## V₂Cr₃ in I4/mmm, tetragonal, Cr_V⁰, 25-atom simulation cell, V-rich chemical potentials
SCAN results
remark: doubtful: it includes the strain energy of another functional's geometry
E_form: 0.34 eV